[r2SCAN, from the Fermi surface] orthorhombic Al3Ir2 (Immm, orthorhombic): mean plasma frequency = 4.78 eV